Relaxed structures from a DFT study of As on Al's site at the As core of the perfect 60° dislocation in AlAs (F-43m)

They can include metastable forms and reference structures, such as a clean host or a free molecule. Learned potentials proposed many of the starting structures, and made any amorphous part.

Carriers that the clean core traps (288 Al and 288 As atoms, charge -1, net moment 1 μB), relaxed in r2SCAN:
576
Lattice="18.933 -19.7561 -0.9002 22.6942 19.7561 0.4501 0 0 16.0645" pbc="T T T"
As 24.796 -0.433 -0.271
As 23.022 -3.709 -0.018
Al 18.332 -2.873 -0.029
Al 25.33 -2.859 -0.015
As 20.882 -6.993 0.146
Al 23.191 -6.17 0.118
As 16.091 -3.746 0.068
As 30.372 -3.412 0.138
As 20.665 -16.872 0.212
Al 23.038 -16.037 0.207
As 23.204 -13.567 0.23
Al 25.565 -12.771 0.24
As 25.622 -10.277 0.212
Al 20.939 -9.456 0.212
Al 27.966 -9.435 0.245
As 27.977 -6.915 0.175
Al 16.267 -6.19 0.219
Al 30.315 -5.976 0.232
Al 16.135 -16.056 0.269
As 16.289 -13.6 0.33
Al 18.591 -12.75 0.264
As 18.633 -10.292 0.265
Al 14.069 -9.489 0.391
As 14.01 -7.061 0.398
Al 11.625 -3.01 0.427
Al 32.937 -2.763 0.423
As 11.119 -0.63 0.354
As 11.783 -10.301 0.519
Al 9.461 -6.377 0.629
As 33.72 -0.409 0.645
As 40.484 -0.436 0.611
Al 36.05 0.411 0.617
As 7.14 -7.058 0.738
As 9.451 -3.992 0.756
As 36.531 2.845 0.786
Al 5.165 -2.84 0.891
Al 34.484 7.043 0.907
Al 32.155 3.963 0.973
As 32.166 6.365 1.015
As 5.747 -0.425 1.084
Al 8.187 0.34 1.082
Al 1.223 0.447 1.055
As 8.855 2.759 1.132
Al 29.843 10.284 1.119
As 29.871 3.242 1.157
Al 11.359 3.464 1.246
As 11.331 6.012 1.228
Al 27.575 7.097 1.211
As 13.674 9.456 1.238
As 27.536 9.519 1.222
Al 30.326 0.862 1.255
As 25.327 6.184 1.311
Al 13.663 6.936 1.296
As 20.683 9.447 1.332
Al 16.022 10.276 1.307
Al 22.991 10.29 1.306
As 16.09 12.762 1.306
As 23.047 12.75 1.333
Al 18.449 13.569 1.349
Al 25.352 13.614 1.294
As 16.25 2.844 1.425
Al 25.473 3.732 1.363
As 18.413 6.152 1.369
Al 20.724 6.983 1.363
As 18.657 16.034 1.406
As 25.536 16.068 1.373
Al 21.033 16.886 1.415
As 14.415 -0.526 1.523
As 23.222 2.86 1.468
Al 18.562 3.685 1.457
Al 16.659 0.391 1.627
As 21.356 -0.438 1.717
As 28.269 -0.341 1.718
Al 23.623 0.42 1.706
As 19.519 -3.714 2.002
As 26.623 -3.648 2.031
Al 21.799 -2.876 1.96
As 24.404 -6.975 2.14
Al 19.704 -6.17 2.147
Al 14.917 -2.914 2.057
Al 28.958 -2.719 2.06
Al 19.549 -16.036 2.228
Al 22.052 -12.741 2.239
As 22.107 -10.272 2.222
Al 24.437 -9.453 2.211
As 17.423 -7.015 2.227
Al 26.731 -6.126 2.159
As 17.219 -16.903 2.267
As 19.724 -13.575 2.266
As 29.125 -10.322 2.27
Al 17.488 -9.465 2.278
As 31.482 -6.886 2.267
Al 15.182 -12.751 2.351
As 15.203 -10.309 2.384
Al 12.863 -6.267 2.423
Al 33.865 -6.136 2.409
As 12.739 -3.848 2.416
Al 10.629 -9.536 2.549
As 34.034 -3.659 2.458
Al 36.468 -2.866 2.518
Al 32.544 0.674 2.54
As 10.604 -7.133 2.612
As 37.046 -0.447 2.648
Al 39.41 0.419 2.633
Al 6.052 -6.214 2.769
Al 8.447 -3.104 2.802
Al 35.485 3.764 2.803
As 6.134 -3.779 2.876
As 33.2 3.027 2.922
As 35.584 6.197 2.89
Al 31.02 7.107 3.049
As 9.016 -0.731 3.106
As 2.301 -0.408 3.057
Al 4.68 0.443 3.089
As 5.243 2.874 3.113
Al 7.677 3.63 3.137
As 30.995 9.518 3.107
Al 28.761 3.93 3.188
As 7.788 6.123 3.154
As 28.722 6.342 3.212
Al 10.161 6.906 3.217
Al 12.509 10.339 3.227
Al 26.409 10.326 3.244
As 12.664 2.732 3.286
As 14.885 6.131 3.324
Al 24.177 7.007 3.323
As 17.195 9.445 3.323
As 24.127 9.46 3.308
Al 19.526 10.27 3.34
As 26.439 12.763 3.289
Al 13.132 0.266 3.432
As 26.597 2.916 3.394
Al 14.992 3.643 3.396
As 21.891 6.16 3.377
Al 17.218 6.967 3.365
As 19.595 12.737 3.354
Al 21.924 13.58 3.35
As 22.133 16.04 3.413
Al 24.47 16.918 3.396
As 19.77 2.86 3.488
Al 22.054 3.702 3.462
As 17.883 -0.441 3.681
As 24.842 -0.42 3.748
Al 20.153 0.412 3.686
Al 27.08 0.508 3.671
As 23.028 -3.701 3.997
Al 18.331 -2.874 3.988
Al 25.338 -2.854 3.996
Al 23.194 -6.166 4.133
As 16.09 -3.748 4.084
As 30.348 -3.42 4.144
As 20.665 -16.872 4.228
Al 23.038 -16.037 4.223
As 23.204 -13.567 4.246
As 25.621 -10.278 4.228
Al 20.939 -9.454 4.228
As 20.885 -6.991 4.163
As 27.973 -6.917 4.189
Al 16.266 -6.192 4.235
Al 30.308 -5.979 4.244
Al 16.119 -16.059 4.281
As 16.283 -13.601 4.345
Al 18.587 -12.751 4.28
Al 25.564 -12.771 4.256
As 18.633 -10.291 4.281
Al 27.964 -9.437 4.26
Al 14.066 -9.493 4.406
As 14.009 -7.065 4.414
Al 11.625 -3.01 4.443
Al 32.881 -2.738 4.441
As 11.12 -0.63 4.371
As 11.78 -10.31 4.534
Al 9.461 -6.377 4.645
As 40.49 -0.441 4.627
As 33.473 -0.317 4.609
Al 35.903 0.436 4.623
As 7.141 -7.058 4.756
As 9.451 -3.992 4.773
As 36.504 2.85 4.793
Al 5.166 -2.841 4.908
Al 34.482 7.031 4.919
Al 32.183 3.927 4.965
As 32.167 6.333 5.028
As 5.747 -0.426 5.101
Al 8.187 0.34 5.098
Al 1.226 0.448 5.071
As 8.855 2.759 5.148
Al 29.843 10.285 5.137
As 29.914 3.138 5.154
As 11.331 6.012 5.243
Al 27.573 7.103 5.228
As 27.536 9.523 5.241
Al 11.359 3.464 5.262
As 25.324 6.191 5.332
Al 13.663 6.936 5.311
As 20.684 9.447 5.349
As 13.674 9.457 5.253
Al 16.022 10.276 5.322
Al 22.991 10.289 5.324
As 23.048 12.749 5.35
As 16.091 12.762 5.32
Al 25.353 13.612 5.314
As 16.251 2.843 5.442
Al 25.458 3.742 5.397
As 18.413 6.152 5.385
Al 20.724 6.983 5.381
Al 18.451 13.568 5.364
As 18.658 16.031 5.42
As 25.537 16.066 5.391
Al 21.033 16.883 5.43
As 14.415 -0.527 5.54
As 23.215 2.86 5.488
Al 18.563 3.685 5.474
Al 16.659 0.391 5.645
As 21.363 -0.438 5.73
As 28.262 -0.365 5.742
Al 23.63 0.421 5.713
As 19.52 -3.713 6.018
As 26.624 -3.651 6.049
Al 21.801 -2.876 5.976
Al 14.917 -2.915 6.073
Al 28.97 -2.756 6.094
Al 30.235 0.932 6.052
Al 19.542 -16.037 6.24
As 22.107 -10.272 6.238
Al 24.437 -9.453 6.227
As 17.424 -7.013 6.243
As 24.404 -6.975 6.156
Al 19.705 -6.169 6.163
Al 26.732 -6.13 6.176
As 17.209 -16.903 6.277
As 19.721 -13.575 6.281
Al 22.05 -12.741 6.254
As 29.125 -10.321 6.285
Al 17.489 -9.464 6.294
As 31.482 -6.883 6.28
Al 15.185 -12.747 6.368
As 15.203 -10.307 6.401
Al 12.863 -6.269 6.439
Al 33.864 -6.127 6.416
As 12.739 -3.85 6.432
As 34.031 -3.644 6.452
Al 36.466 -2.863 6.526
Al 10.63 -9.54 6.564
As 10.604 -7.136 6.628
As 37.002 -0.435 6.617
Al 39.385 0.421 6.625
Al 32.65 0.687 6.742
Al 6.052 -6.216 6.787
Al 8.447 -3.106 6.818
Al 35.507 3.775 6.827
As 6.134 -3.781 6.892
As 35.587 6.205 6.911
As 33.218 3.057 6.957
As 9.015 -0.733 7.122
As 2.303 -0.407 7.072
Al 4.681 0.444 7.105
As 5.243 2.875 7.129
Al 31.031 7.098 7.061
As 30.997 9.51 7.121
Al 7.677 3.63 7.153
Al 28.779 3.923 7.18
As 7.788 6.124 7.17
As 28.732 6.331 7.216
Al 10.162 6.907 7.233
Al 12.51 10.34 7.242
As 12.664 2.731 7.301
As 14.884 6.13 7.34
Al 24.177 7.009 7.345
As 17.194 9.444 7.337
As 24.126 9.461 7.327
Al 26.411 10.319 7.267
As 26.44 12.758 7.308
Al 13.131 0.265 7.448
As 26.611 2.908 7.407
Al 14.991 3.643 7.411
As 21.892 6.159 7.395
Al 17.217 6.967 7.38
Al 19.525 10.27 7.356
As 19.594 12.737 7.369
Al 21.924 13.58 7.366
As 22.133 16.039 7.429
Al 24.469 16.92 7.411
As 19.77 2.859 7.506
Al 22.053 3.701 7.484
As 17.887 -0.44 7.697
Al 20.159 0.411 7.702
Al 27.051 0.491 7.708
As 24.822 -0.432 7.766
As 23.026 -3.705 8.014
Al 18.332 -2.873 8.004
Al 25.337 -2.864 8.017
As 16.091 -3.748 8.101
As 20.66 -16.872 8.241
Al 23.035 -16.037 8.238
As 25.621 -10.278 8.244
Al 20.939 -9.455 8.245
As 20.884 -6.991 8.179
As 27.975 -6.918 8.206
Al 23.194 -6.168 8.15
As 30.362 -3.423 8.172
Al 16.127 -16.057 8.301
As 23.203 -13.567 8.262
Al 18.589 -12.75 8.297
Al 25.564 -12.771 8.271
As 18.633 -10.291 8.297
Al 27.965 -9.438 8.277
Al 16.266 -6.192 8.251
Al 30.313 -5.987 8.263
As 16.286 -13.6 8.363
Al 14.066 -9.493 8.424
As 14.009 -7.065 8.43
As 11.119 -0.632 8.387
Al 11.624 -3.013 8.459
Al 32.91 -2.762 8.462
As 11.779 -10.31 8.552
As 40.473 -0.435 8.626
Al 9.46 -6.38 8.661
As 33.602 -0.371 8.701
Al 35.981 0.427 8.658
As 7.14 -7.066 8.772
As 9.45 -3.995 8.789
As 36.516 2.851 8.818
Al 5.166 -2.839 8.922
Al 34.483 7.032 8.941
Al 32.18 3.934 9.002
As 5.75 -0.426 9.115
Al 8.189 0.34 9.114
Al 1.216 0.448 9.079
As 32.166 6.338 9.051
As 8.856 2.759 9.164
As 29.911 3.133 9.168
Al 29.845 10.276 9.153
Al 11.359 3.464 9.278
As 11.331 6.012 9.259
As 25.329 6.184 9.349
Al 13.663 6.936 9.327
Al 27.588 7.071 9.252
As 13.674 9.457 9.268
As 27.542 9.498 9.258
Al 16.021 10.279 9.335
Al 22.988 10.29 9.34
As 16.089 12.766 9.33
Al 25.351 13.617 9.326
Al 25.473 3.737 9.418
As 18.411 6.151 9.401
Al 20.721 6.983 9.397
As 20.681 9.447 9.364
As 23.047 12.75 9.366
Al 18.449 13.571 9.377
As 18.656 16.036 9.43
As 25.537 16.07 9.405
Al 21.032 16.886 9.443
As 16.249 2.843 9.457
As 23.225 2.859 9.505
Al 18.561 3.684 9.49
As 14.414 -0.527 9.555
As 21.364 -0.438 9.748
Al 16.658 0.39 9.659
Al 23.632 0.42 9.742
As 28.268 -0.368 9.76
As 19.52 -3.713 10.034
Al 21.801 -2.877 9.994
Al 30.272 0.902 10.002
As 26.625 -3.653 10.069
Al 14.916 -2.916 10.089
Al 28.972 -2.76 10.117
Al 24.438 -9.454 10.244
As 24.404 -6.976 10.173
Al 19.705 -6.169 10.18
Al 26.732 -6.132 10.194
As 17.216 -16.903 10.297
Al 19.547 -16.036 10.258
As 19.724 -13.575 10.297
Al 22.052 -12.741 10.271
As 22.107 -10.272 10.254
As 29.124 -10.323 10.301
Al 17.489 -9.464 10.311
As 17.423 -7.014 10.259
As 31.483 -6.89 10.299
Al 15.185 -12.748 10.386
As 15.203 -10.308 10.418
Al 33.867 -6.14 10.435
As 12.739 -3.851 10.449
Al 12.861 -6.27 10.455
As 34.04 -3.662 10.477
Al 36.475 -2.869 10.546
Al 10.628 -9.543 10.583
As 10.602 -7.138 10.644
As 37.045 -0.447 10.654
Al 39.412 0.42 10.65
Al 6.051 -6.214 10.8
Al 8.447 -3.104 10.834
Al 32.665 0.679 10.751
Al 35.505 3.773 10.85
As 6.133 -3.779 10.907
As 35.587 6.203 10.93
As 33.216 3.052 10.984
As 9.015 -0.731 11.138
As 2.301 -0.406 11.08
Al 4.679 0.444 11.117
As 5.242 2.875 11.143
Al 31.028 7.092 11.089
As 30.995 9.504 11.14
Al 7.676 3.63 11.168
As 7.787 6.123 11.185
As 28.743 6.287 11.243
Al 10.161 6.906 11.249
As 12.664 2.732 11.318
Al 28.806 3.864 11.257
As 24.125 9.46 11.34
Al 12.51 10.336 11.259
Al 26.407 10.326 11.269
As 26.438 12.763 11.318
As 26.615 2.897 11.431
Al 14.991 3.643 11.427
As 14.884 6.131 11.356
As 21.89 6.159 11.408
Al 17.216 6.967 11.396
Al 24.175 7.006 11.359
As 17.194 9.445 11.351
Al 19.524 10.27 11.371
As 19.593 12.738 11.382
Al 21.923 13.581 11.381
As 22.133 16.041 11.441
Al 24.47 16.92 11.426
Al 13.132 0.266 11.464
As 19.77 2.859 11.519
Al 22.053 3.701 11.498
As 17.882 -0.442 11.711
Al 20.152 0.411 11.715
Al 27.077 0.484 11.746
As 24.837 -0.431 11.787
As 23.027 -3.705 12.031
Al 18.33 -2.874 12.02
Al 25.338 -2.864 12.039
As 16.09 -3.749 12.116
As 20.884 -6.992 12.195
As 27.974 -6.92 12.224
Al 23.193 -6.169 12.167
As 30.363 -3.429 12.19
As 20.667 -16.871 12.257
Al 16.127 -16.059 12.319
Al 23.039 -16.037 12.254
As 23.205 -13.567 12.278
Al 18.59 -12.751 12.313
Al 25.565 -12.772 12.287
As 18.634 -10.292 12.313
As 25.621 -10.279 12.26
Al 20.939 -9.455 12.261
Al 27.965 -9.438 12.293
Al 16.264 -6.193 12.267
Al 30.313 -5.988 12.28
As 16.287 -13.601 12.379
Al 14.064 -9.496 12.44
As 14.007 -7.067 12.447
As 11.119 -0.631 12.403
Al 11.625 -3.011 12.475
Al 32.909 -2.769 12.479
As 11.777 -10.316 12.569
As 40.502 -0.441 12.643
Al 9.46 -6.377 12.677
As 33.605 -0.382 12.709
Al 35.988 0.421 12.675
As 7.14 -7.058 12.785
As 9.451 -3.993 12.804
As 36.515 2.848 12.838
Al 5.164 -2.84 12.938
Al 32.162 3.908 13.036
Al 34.476 7.025 12.961
As 5.744 -0.425 13.131
Al 8.184 0.34 13.13
Al 1.233 0.448 13.095
As 32.162 6.319 13.073
As 8.854 2.759 13.18
As 29.928 3.042 13.247
Al 27.572 7.099 13.242
Al 29.842 10.285 13.165
Al 11.358 3.463 13.295
As 11.331 6.012 13.276
Al 13.663 6.935 13.344
As 13.673 9.456 13.286
As 27.535 9.52 13.258
As 16.093 12.757 13.348
Al 25.351 13.614 13.342
Al 25.473 3.728 13.441
As 18.412 6.153 13.417
As 25.327 6.18 13.359
Al 20.723 6.984 13.413
As 20.682 9.448 13.38
Al 16.022 10.273 13.352
Al 22.99 10.291 13.355
As 23.046 12.752 13.381
Al 18.451 13.566 13.394
As 18.664 16.029 13.447
As 25.535 16.069 13.421
As 16.25 2.844 13.473
As 23.22 2.859 13.517
Al 18.562 3.686 13.505
Al 21.038 16.884 13.459
As 14.415 -0.526 13.572
Al 16.659 0.391 13.676
Al 23.619 0.419 13.749
As 21.354 -0.44 13.758
As 28.282 -0.381 13.784
As 19.518 -3.715 14.05
Al 21.799 -2.878 14.01
As 26.622 -3.659 14.087
Al 14.917 -2.914 14.105
Al 28.968 -2.755 14.13
As 24.402 -6.979 14.189
Al 19.704 -6.17 14.195
Al 26.729 -6.134 14.211
As 17.224 -16.903 14.311
Al 19.552 -16.036 14.274
As 19.725 -13.575 14.314
Al 22.053 -12.742 14.287
As 22.107 -10.274 14.271
As 29.125 -10.322 14.318
Al 17.488 -9.465 14.326
Al 24.437 -9.455 14.26
As 17.423 -7.015 14.275
As 31.483 -6.887 14.317
Al 15.184 -12.75 14.402
As 15.203 -10.309 14.433
Al 12.863 -6.266 14.471
Al 33.869 -6.145 14.451
As 12.74 -3.848 14.465
As 34.049 -3.672 14.487
Al 30.203 0.904 14.455
Al 10.63 -9.535 14.597
Al 36.482 -2.869 14.56
As 10.604 -7.132 14.659
As 37.082 -0.453 14.654
Al 39.433 0.418 14.658
Al 6.051 -6.214 14.817
Al 8.447 -3.104 14.85
Al 32.712 0.645 14.779
As 6.133 -3.779 14.923
Al 35.501 3.765 14.871
As 35.587 6.197 14.947
As 33.213 3.039 15.014
As 2.3 -0.406 15.105
Al 4.679 0.444 15.137
Al 31.018 7.111 15.094
As 9.014 -0.731 15.154
As 5.243 2.875 15.161
Al 7.676 3.63 15.185
Al 28.779 3.96 15.209
As 7.788 6.123 15.202
As 28.714 6.365 15.238
As 30.996 9.521 15.152
As 12.664 2.732 15.334
Al 10.161 6.906 15.266
Al 12.509 10.338 15.276
Al 26.41 10.321 15.288
As 26.44 12.76 15.335
As 26.627 2.885 15.436
Al 14.992 3.643 15.444
As 14.885 6.131 15.373
As 21.892 6.159 15.424
Al 17.217 6.967 15.413
Al 24.179 7.008 15.371
As 17.194 9.445 15.37
As 24.126 9.461 15.355
Al 19.525 10.27 15.388
As 19.593 12.738 15.402
Al 21.923 13.582 15.399
Al 24.469 16.92 15.444
Al 13.132 0.266 15.48
As 19.769 2.86 15.536
Al 22.053 3.701 15.512
As 22.132 16.041 15.463
As 17.885 -0.44 15.728
Al 20.156 0.412 15.733
Al 27.045 0.442 15.739
